Computed values

| Formula | Symmetry | Theory | Density of states within about 0.2 eV of the Fermi level [states/eV per atom] |
|---|---|---|---|
| TiCr5Tl2 | #115 | rev-vdW-DF2 | 0.825 |